First-principles data

Within DFT-r2SCAN, LiBiTi2O6 (R3) (+1% biaxial strain in the (0001) plane) is found to have an orientationally averaged effective hole mass (harmonic average) of 2.237 mₑ, a strain energy of 1.971 meV atom⁻¹ and a mean in-plane stress (negative in compression) of 2.727 GPa.

ScGaAlN3 (I4mm) (-1% biaxial strain in the (001) plane) was studied in DFT-PBE, where its orientationally averaged effective hole mass (harmonic average) equals 0.317 mₑ.

Within DFT (LDA), InAlO3 (C2/m) (remark: doubtful) is found to have an orientationally averaged effective hole mass (harmonic average) of 0.881 mₑ.

2H-YCuO2 (P63/mmc) (at 12 GPa) was studied in r2SCAN+rVV10 (remark: doubtful), where its orientationally averaged effective hole mass (harmonic average) equals 4.610 mₑ.

Ba2Sr2MoRuO8 (Amm2) (+1% biaxial strain in the (001) plane) was studied in DFT-PBE (remark: doubtful: the gap is so narrow that the bands may be inverted), where its orientationally averaged effective hole mass (harmonic average) equals 2.036 mₑ.

Within rSCAN, Ga2CS (P3m1) is found to have an orientationally averaged effective hole mass (harmonic average) of 0.342 mₑ.

Within PBEsol+U, TaSbO<sub>5</sub> (Amm2, orthorhombic) (remark: doubtful) is found to have an orientationally averaged effective hole mass (harmonic average) of 2.157 mₑ.

Within optB88-vdW, W2Mo2S3Se5 (Cm) is found to have an orientationally averaged effective hole mass (harmonic average) of 0.841 mₑ.

Within DFT-PBE, double perovskite Ba<sub>2</sub>MgTeO<sub>6</sub> (on the lattice of MgPb2TeO6) (remark: doubtful) is found to have an orientationally averaged effective hole mass (harmonic average) of 1.199 mₑ.

Within DFT-PBE, Hf<sub>3</sub>Sr<sub>4</sub>O<sub>10</sub> (I4/mmm, tetragonal) is found to have an orientationally averaged effective hole mass (harmonic average) of 1.380 mₑ.

SnPb4STe4 (R3m) was studied in revTPSS (remark: doubtful), where its orientationally averaged effective hole mass (harmonic average) equals 0.110 mₑ.

Within DFT-PBEsol, SrCsBr<sub>3</sub> (Pnma, orthorhombic) (-2.25% uniaxial strain along [010]) (remark: doubtful) is found to have an orientationally averaged effective hole mass (harmonic average) of 1.168 mₑ.